First-principles data

We ran r2SCAN+rVV10 on TiSi2 (001) [Fddd] deposited on hexagonal Ba4Ta2O9 (0001) (remark: this method failed a lab check: work of separation) and found that its work of separation W_sep is 0.244 J/m².

We ran r2SCAN+rVV10 with HSE06 band edges on cubic SrTiO3 (110) covered by monoclinic Ba3P14 (010) and found that its valence band offset (Ba3P14 relative to SrTiO3) is 1.81 eV and its conduction band offset (Ba3P14 relative to SrTiO3) is 0.914 eV.

When hexagonal AlScCO [No. 186] is calculated with HSEsol, the calculated minimum direct band gap is 3.44 eV, the mass density is 3.66 g/cm3 and the formation energy with respect to competing phases is -32 meV/atom.

We ran r2SCAN+rVV10 on rhombohedral CuInO2 (11-20) deposited on tetragonal BaTiO3 (110) and found that its work of separation W_sep is 1.40 J/m², its d_min (film–substrate) is 2.05 Å and its interfacial dipole is 0.644 eV.

We ran r2SCAN+rVV10 with HSE06 band edges on cubic BeS (100) with a fcc Al (111) overlayer, fit 2 (remark: this method failed a lab check: a barrier's change between two metals on one substrate) and found that its electron Schottky barrier is 1.97 eV and its hole Schottky barrier is 2.11 eV.

We ran r2SCAN+rVV10 on zinc-blende BeTe (111)B deposited on rhombohedral Al2O3 (0001) and found that its work of separation W_sep is 1.81 J/m², its d_min (film–substrate) is 1.63 Å and its interfacial dipole is 0.894 eV.

We ran r²SCAN on CaCd2 [Imma] and found that its G is 16 GPa and its elastic modulus (E) is 44 GPa.

When monoclinic HfTe3 (001) deposited on aragonite-type NdBO3 (011) is calculated with r2SCAN+rVV10 (remark: this method failed a lab check: work of separation), the work of separation W_sep is 0.415 J/m².

When Cmc21 WP2(010) on I-42m Cu2CdSiTe4(001) is calculated with r2SCAN+rVV10 (remark: this method failed a lab check: work of separation), the work of separation W_sep is 0.572 J/m².

When Cd4OS3 [I-42m] is calculated with G0W0 from r2SCAN (with r2SCAN's spin-orbit coupling added), the calculated G0W0+SOC direct band gap is 1.68 eV and the calculated difference between the direct and fundamental band gaps (G0W0+SOC) is 0.00 eV.

When the Pt (001)–ScPO4 (100) interface is calculated with r2SCAN+rVV10 with HSE06 band edges, the electron Schottky barrier is 2.94 eV.

When the Zn0.3125Cd0.6875Se–Hg0.1875Cd0.4375Mg0.375S0.9375Se0.0625 heterointerface grown on InP(001) is calculated with HSE06 with spin–orbit coupling, the conduction band offset (Hg0.1875Cd0.4375Mg0.375S0.9375Se0.0625 relative to Zn0.3125Cd0.6875Se) is 0.0845 eV, the valence band offset (Zn0.3125Cd0.6875Se relative to Hg0.1875Cd0.4375Mg0.375S0.9375Se0.0625) is 0.627 eV, the calculated bandgap of Zn0.3125Cd0.6875Se is 1.56 eV and the calculated bandgap of Hg0.1875Cd0.4375Mg0.375S0.9375Se0.0625 is 2.27 eV.